[HSE06 + SOC] C10H12O14Y2 (space group P-1), electrons (remark: The electrons are so heavy that they may hop rather than move in bands, which the calculation assumes): Seebeck coefficient S at T = 900 K and doping concentration 1e+21 cm⁻³ = -134 uV/K
[HSE06 + SOC] orthorhombic Al₂GeO₅ (space group No. 63), holes: Seebeck coefficient S at T = 900 K and doping concentration 1e+18 cm⁻³ = 884 uV/K, Seebeck coefficient S at T = 900 K and doping concentration 1e+19 cm⁻³ = 686 uV/K, Seebeck coefficient S at T = 900 K and doping concentration 1e+20 cm⁻³ = 488 uV/K, Seebeck coefficient S at T = 900 K and doping concentration 1e+21 cm⁻³ = 291 uV/K